Calculated properties

| Compound | System | Theory | Remark | Result |
|---|---|---|---|---|
| freestanding (101)-oriented ZrO2 thin film 8 cation layers thick, cut from the ferroelectric orthorhombic Pca2_1 phase | polar axis c, with 1 HCl taken up on each face per 37 Å² cell, faces named by its polarization as cut | r2SCAN+rVV10 | not checked against measurements; the film left that phase as it relaxed, and what it became depends on the search | mean bond length in cation plane 1 from the P+ surface 2.145 angstrom; mean bond length in cation plane 2 from the P+ surface 2.141 angstrom; mean bond length in cation plane 3 from the P+ surface 2.142 angstrom; mean bond length in cation plane 4 from the P+ surface 2.144 angstrom; mean bond length in cation plane 5 from the P+ surface 2.144 angstrom; mean bond length in cation plane 6 from the P+ surface 2.145 angstrom |
| free-standing (100) slab of antipolar orthorhombic (Pbca) HfO2 with 4 cation layers | indexed on a 10.0 × 5.2 × 5.0 Å cell, bare | r2SCAN+rVV10 | not checked against measurements; it may have no barrier to the lower form; only metastable | ⟨d_bond⟩ in cation layer 1 from the surface (both faces averaged) 2.074 angstrom; ⟨d_bond⟩ in cation layer 2 from the surface (both faces averaged) 2.131 angstrom |